PBEsol run on beta-Ag2CdI4 (I-42m) (remark: without LO-TO splitting) finished: highest zone-center phonon = 144 cm-1
HSE06 run on LuYO3 (P21/m) (remark: without LO-TO splitting) finished: highest zone-center phonon = 641 cm-1
HISS run on φ-AgIn2 (I4/mcm) (remark: without LO-TO splitting) finished: highest zone-center phonon = 181 cm-1
r2SCAN run on Ca2N2F (C2/c), +2% biaxial strain in the (001) plane (remark: without LO-TO splitting) finished: highest zone-center phonon = 1230 cm-1